First-principles data

## tetragonal SrTe3 (space group P-42_1m)
r²SCAN results
calculated energy band gap: 0.92 eV

## cubic TaMnRuGa (space group F-43m), neutral point defect V_Mn, 32-atom cell
GGA-PBEsol results
mean outward displacement of first-shell atoms from the defect site: -0.045 Å
maximum host-atom displacement: 0.051 Å

## monoclinic TaW2MoAs6 (space group Cm), neutral point defect W_As (next to 1 Mo and 3 W), 30-atom cell
HSE results
density of electronic states g(E) within roughly 0.4 eV on either side of the Fermi level: 0.303 states/eV per atom

## cubic MnIrCoAl(110) surface (space group F-43m), 6.2 Å film
GGA-PBEsol results
work function φ: 4.82 eV

## rhombohedral Cd3ZnSTe3 (space group R3m), neutral point defect Te_i, 32-atom cell, from the pure elements
r2SCAN+D3(BJ)-ATM+SOC results
remark: doubtful: it includes the strain energy of another functional's geometry
formation enthalpy: 1.50 eV

## monoclinic In2GaSb3 (space group P2_1), point defect Al_Ga, 1 in 4
r²SCAN results
substitutional energy: -0.12 eV

## CaNi4Ge6 (space group I-42m), (001) surface, 4.4 Å film
r²SCAN results
surface energy: 1.05 J/m²

## hexagonal IrAl3(0001) surface (space group P6_3/mmc), 3.9 Å film
LDA results
work function φ: 3.67 eV